DFT results

## CdSnSTe (R3m, #160)
SevenNet-l3i5 (machine-learned potential) results
remark: without LO-TO splitting
highest-frequency Γ mode without LO–TO splitting: 217 1/cm